Computed values

| Formula | Space group | Theory | Remark | net magnetic moment μ [μB per atom] |
|---|---|---|---|---|
| TiTa | Pm-3m | PBE | - | 0.00 |
| IrKTe$_2$ | #166 | r2SCAN | - | 0.00 |
| BRh$_3$Ta | #221 | r2SCAN | - | 0.00 |
| K2Pt3Ge | Cmcm | r2SCAN | - | 0.00 |
| AuYZn | #194 | PBE | - | 0.00 |
| MgO$_2$Zn | #122 | HSE06 | - | 0.00 |
| AgCsO$_4$W | #82 | r2SCAN+rVV10 | - | 0.00 |
| I$_2$NiSe$_6$ | #2 | r2SCAN+rVV10 | - | 0.00 |
| Bi$_2$MoO$_6$ | #29 | r2SCAN+rVV10 | - | 0.00 |
| Mn$_3$Re | #223 | PBE | - | 0.00 |
| LaSb | P4/mmm | PBE | - | 0.00 |
| Ba$_2$PtTe$_2$ | #72 | PBE | - | 0.00 |
| Mg$_2$NiRu$_3$Sn$_2$ | #115 | r2SCAN | the magnetic order is undecided | 0.04 |
| AcCuCl4 | P4/nbm | r2SCAN+rVV10 | - | 0.00 |
| Co$_2$Cu$_5$O$_7$ | #12 | r2SCAN+U | - | 0.00 |
| C15 LaNi$_2$ | #227 | PBE | - | 0.00 |
| CaO$_2$Zr | #194 | r2SCANh | - | 0.00 |
| sodium tetrahydroborate (NaBH$_4$) | #216 | r2SCAN | - | 0.00 |
| YPtGe | P-6m2 | r2SCAN | - | 0.00 |
| BaFeO4 | I41/a | r2SCAN | - | 0.00 |
| BaNi2F6 | P-31m | r2SCAN+U | the magnetic order is undecided | 0.44 |
| Fe$_{11}$O$_{16}$ | #10 | r2SCAN+U | - | 0.52 |
| Ag$_4$Lu | #87 | r2SCAN | - | 0.00 |
| GeH4 | P42/mcm | r2SCAN+rVV10 | - | 0.00 |